Task: estimate the r2SCAN meta-GGA result for EuAlH5 in P212121.
Answer: magnetic moment at the Eu site 6.68 μB

Task: estimate the r2SCAN meta-GGA result for CsFeVSe3 in P21/m.
Answer: magnetic moment at the Fe site 3.29 μB and magnetic moment at the V site -1.80 μB